Calculated properties

Crystal  Case  Functional  Remark  Result
Sb in place of one Si atom 2.6 Å below the Si/Ti-terminated Ti5Si3(0001) surface  -  rev-vdW-DF2  this method missed its lab check on pure metals  E_form(Sb_Si) with respect to SbH3(g) − 3/2 H2(g) and solid Si -0.50 eV; segregation energy ΔE_seg referenced to a like site 5.1 Å beneath the surface (negative values favour this site) -0.03 eV
Mg_Mo in MoSi2(10-11) (hexagonal, Si termination, site depth 1.2 Å)  Mg relaxes off the site  RPBE on rescaled rev-vdW-DF2 geometries  the same calculation in rev-vdW-DF2 missed its lab check on pure metals  ΔE_sub (Mg from Mg(s), Mo to Mo(s)) 1.30 eV; segregation energy ΔE_seg referenced to a like site 4.6 Å beneath the surface (negative values favour this site) -1.34 eV
Zr in place of one Si atom 0.3 Å below the Ni/Si-terminated NiSi(111) surface  axes b < a < c  BEEF-vdW on rescaled rev-vdW-DF2 geometries  the same calculation in rev-vdW-DF2 missed its lab check on pure metals  ΔE_sub (Zr from Zr(s), Si to Si(s)) -0.49 eV; segregation energy ΔE_seg referenced to a like site 4.9 Å beneath the surface (negative values favour this site) -1.02 eV
Sn_Si defect 5.0 Å beneath the Si/Ti-terminated (210) surface of TiSi  axes b < c < a  r2SCAN+rVV10 on rescaled rev-vdW-DF2 geometries  the same calculation in rev-vdW-DF2 missed its lab check on pure metals  substitutional defect formation energy with chemical potentials from solid α-Sn and solid Si 1.99 eV